DFT results

SevenNet-l3i5 (machine-learned potential) predicts that Zr₆FeZn₅ [Immm, orthorhombic] (remark: without LO-TO splitting) has a top optical phonon of 201 cm-1.
rVV10 predicts that tetragonal CHN [I4mm] (at 1.5 GPa) (remark: without LO-TO splitting) has a top optical phonon of 3131 cm-1.
MACE-MPA-0 (machine-learned potential) predicts that ScBi₃Al₂O₉ [C2/m, monoclinic] (remark: without LO-TO splitting) has a top optical phonon of 736 cm-1.
EAM (force field) predicts that CoNi₂ [Cmcm, orthorhombic] (remark: without LO-TO splitting) has a top optical phonon of 319 cm-1.
EAM (force field) gives Co₂Cu₄AgTi [Pmm2, orthorhombic] (remark: without LO-TO splitting) a top optical phonon of 291 cm-1.
optB88-vdW predicts that AuIF₆ [Fm-3m, cubic] (remark: without LO-TO splitting) has a top optical phonon of 425 cm-1.
MACE-MPA-0 (machine-learned potential) gives AgIn3N2Se2 [P-4m2] (remark: without LO-TO splitting) a top optical phonon of 469 cm-1.
SevenNet-0 (machine-learned potential) gives BaLiSeF [P4/nmm, tetragonal] (remark: without LO-TO splitting) a top optical phonon of 352 cm-1.
DFT (r2SCAN) predicts that Pd₂AlPb₃ [Fmm2, orthorhombic] (remark: without LO-TO splitting) has a top optical phonon of 167 cm-1.
r²SCAN+D3(BJ) gives C₆N₆O₃ [P2₁/c, monoclinic] (pressurized to 2 GPa) (remark: without LO-TO splitting) a top optical phonon of 2340 cm-1.
DFT (PBEsol) predicts that K₂InBiI₆ [R3, rhombohedral] (remark: without LO-TO splitting) has a top optical phonon of 107 cm-1.
SevenNet-l3i5 (machine-learned potential) gives KGaPbS₄ [I-4, tetragonal] (remark: without LO-TO splitting) a top optical phonon of 338 cm-1.